Simulation summary

formula & system & method & remark & result \\
\hline
amorphous In-Zn oxide (In:Zn = 1:2) & O atom (bonded to 4 Zn; 3.22 Å from the defect) at an O vacancy holding one H (charge -1; as H on metal; the missing O was bonded to 4 Zn; nearest metals Zn at 1.7 Å, Zn at 1.7 Å, Zn at 1.9 Å, Zn at 2.3 Å and Zn at 3.2 Å) & LAK on r²SCAN geometries & such values missed their lab check; a learned potential made the glass; it may ionize in a larger cell; metals trap two of the electrons, and in HSE06 such forms are almost never as stable as charge +1; the sign means little, as η is near 1 & ¹⁷O QCC (C_Q) -1.17 MHz \\
indium gallium oxide (amorphous, 2 In per 1 Ga) & O atom (bonded to 2 In and 2 Ga; 2.84 Å from the defect) at an O vacancy holding one H (charge -1; as H on metal; the missing O was bonded to 3 In and 1 Ga; nearest metals In at 1.9 Å, Ga at 2.1 Å, In at 2.1 Å, In at 2.6 Å and In at 3.3 Å) & r2SCAN meta-GGA & such values missed their lab check; a learned potential made the glass; the structure isn't a minimum in HSE06; it may ionize in a larger cell; metals trap two of the electrons, and in HSE06 such forms are almost never as stable as charge +1 & ¹⁷O QCC (C_Q) 2.36 MHz; quadrupolar asymmetry parameter ηQ 0.08 \\
gallium zinc oxide (amorphous, 1 Ga per 1 Zn) & O atom (bonded to 2 Ga and 1 Zn at 1.87 to 1.94 Å), defect-free, quenched sample 7 & r²SCAN with semicore states & such values missed their lab check; a learned potential made the glass & ¹⁷O QCC (C_Q) -3.50 MHz \\
amorphous In-Ga-Zn oxide (In:Ga:Zn = 1:3:6) & O atom (bonded to 2 In and 2 Zn; 3.31 Å from the defect) at an O vacancy holding one H (charge +1; as H on metal; the missing O was bonded to 3 In and 1 Zn; nearest metals In at 2.2 Å, In at 2.5 Å, Zn at 2.5 Å, In at 2.5 Å and In at 3.0 Å) & HSE06 on r²SCAN geometries & such values missed their lab check; a learned potential made the glass & ¹⁷O QCC (C_Q) -2.74 MHz \\
amorphous In-Ga-Zn oxide (In:Ga:Zn = 2:1:3) & O atom (bonded to 1 In, 1 Ga and 2 Zn; 3.02 Å from the defect) at interstitial H (charge -1; as H on metal; nearest metals Zn at 1.7 Å, Zn at 1.9 Å, Zn at 2.5 Å, Zn at 2.8 Å and Zn at 3.1 Å) & LAK on r²SCAN geometries & such values missed their lab check; a learned potential made the glass; usually not the lowest form at this charge; includes a lasting rearrangement of the glass & ¹⁷O QCC (C_Q) -1.96 MHz \\
gallium zinc oxide (amorphous, 5 Ga per 1 Zn) & O atom (bonded to 3 Ga; 3.13 Å from the defect) at an O vacancy with one H 2.2 Å away (charge -1; as H on metal; the missing O was bonded to 2 Ga and 1 Zn; the metals nearest to the vacant site are Ga at 1.6 Å, Ga at 1.7 Å, Zn at 2.4 Å, Ga at 3.0 Å and Ga at 3.1 Å) & r2SCAN meta-GGA & such values missed their lab check; a learned potential made the glass; metals trap two of the electrons & ¹⁷O QCC (C_Q) 4.80 MHz; quadrupolar asymmetry parameter ηQ 0.36 \\
amorphous Ga2O3 & O atom (bonded to 3 Ga; 3.74 Å from the defect) at interstitial H (charge +1; as a hydroxyl; nearest metals Ga at 2.3 Å, Ga at 2.6 Å, Ga at 2.7 Å, Ga at 2.7 Å and Ga at 2.9 Å) & r2SCAN meta-GGA & such values missed their lab check; a learned potential made the glass & ¹⁷O QCC (C_Q) 6.17 MHz; quadrupolar asymmetry parameter ηQ 0.31 \\
indium gallium oxide (amorphous, 1 In per 5 Ga) & O atom (bonded to 2 In and 1 Ga; 3.09 Å from the defect) at interstitial H (charge -1; as a hydroxyl; nearest metals Ga at 2.5 Å, In at 2.7 Å, Ga at 2.7 Å, Ga at 2.9 Å and Ga at 2.9 Å) & r2SCAN meta-GGA & such values missed their lab check; a learned potential made the glass; metals trap two of the electrons, and in HSE06 such forms are almost never as stable as charge +1 & ¹⁷O QCC (C_Q) 5.91 MHz; quadrupolar asymmetry parameter ηQ 0.83 \\
indium gallium oxide (amorphous, 1 In per 2 Ga) & O atom (bonded to 1 In and 2 Ga at 1.83 to 2.25 Å), defect-free, quenched sample 4 & r²SCAN with semicore states & such values missed their lab check; a learned potential made the glass & ¹⁷O QCC (C_Q) 5.23 MHz \\
amorphous oxide with a metal composition of In:Ga:Zn = 1:2:1 & O atom (bonded to 1 In, 1 Ga and 1 Zn; 3.26 Å from the defect) at interstitial H (charge -1; as H on metal; nearest metals Zn at 1.6 Å, Zn at 1.8 Å, Zn at 2.9 Å, In at 3.3 Å and Ga at 3.5 Å) & r2SCAN meta-GGA & such values missed their lab check; a learned potential made the glass; usually not the lowest form at this charge; includes a lasting rearrangement of the glass & ¹⁷O QCC (C_Q) 4.20 MHz; quadrupolar asymmetry parameter ηQ 0.31 \\
indium zinc oxide (amorphous, 2 In per 1 Zn) & O atom (bonded to 2 In and 1 Zn; 2.72 Å from the defect) at interstitial H (charge -1; as H on metal; nearest metals In at 1.8 Å, In at 2.0 Å, Zn at 2.9 Å, Zn at 3.1 Å and In at 3.4 Å) & HSE06 on r²SCAN geometries & such values missed their lab check; a learned potential made the glass; usually not the lowest form at this charge & ¹⁷O QCC (C_Q) 6.45 MHz \\
gallium zinc oxide (amorphous, 1 Ga per 5 Zn) & O atom (bonded to 1 Ga and 3 Zn at 1.84 to 2.14 Å) (the higher in coupling of 2 such), defect-free, quenched sample 3 & LAK on r²SCAN geometries & such values missed their lab check; a learned potential made the glass & ¹⁷O QCC (C_Q) 3.11 MHz \\